Calculated properties

reaction Mo((CH3)3CN)(N(CH3)2)2* → Mo((CH3)3CN)(N(CH3)2)* + N(CH3)2* on Si-terminated Mo5Si3(110) | rev-vdW-DF2 (remark: the barrier may be too low, as DFT didn't follow the whole path) | Mo-N distance in the transition state (breaking bond): 2.92 Å | magnitude of the transition state's imaginary frequency (rigid slab): 40 cm-1 | net Bader charge on the adsorbate in the transition state: -0.94 e | zero-point correction to the forward barrier: -0.02 eV